{"formula": "a free-standing (111) film of 5 cation layers cut from polar orthorhombic (Pca21) ZrO2", "case": "polar axis c, with 2 H2O taken up on each face per 46 Å² cell", "xc": "one-shot HSE06 on r²SCAN+rVV10 orbitals and geometries", "remark": "not checked against measurements; includes the effect of the field from its faces' net charge; it may have no barrier to the lower form; only metastable", "surface excess energy per unit area relative to the parent crystal and gaseous H2O at 0 K, averaged over both sides [J m-2]": 0.412, "relative energy (references: bulk monoclinic P21/c and free H2O, 0 K) [meV per cation]": 180.1}
{"formula": "freestanding Hf0.5Zr0.5O2 membrane with (100) faces and 8 cation layers, derived from the polar oIII polymorph (Pca2_1)", "case": "polar axis c, Hf and Zr in alternate planes, in-plane lattice relaxed, with areas as cut, bare, faces named by its polarization as cut", "xc": "r²SCAN+rVV10", "remark": "not checked against measurements; the film left that phase as it relaxed, and what it became depends on the search", "surface excess energy per unit area relative to the parent crystal, averaged over both sides [J m-2]": 1.528, "ΔE_tot w.r.t. the bulk P21/c phase [meV per cation]": 342.7, "vacuum level difference between the polar faces (positive minus negative) [eV]": 0.00}